Simulation summary

Crystal, Space group, Case, Functional, WF [eV]
(31-3)-oriented Ag5Au5Zn2 surface, C2/m, -, r2SCAN meta-GGA, 4.71
(210)-oriented Ru2Si surface, Pnma, -, DFT-LDA, 5.14
(10-12)-oriented HfVB4 surface, P6/mmm, -, r2SCAN meta-GGA, 4.40
Zr5CuBi3, P63/mcm, (21-30) surface, r2SCAN meta-GGA, 3.92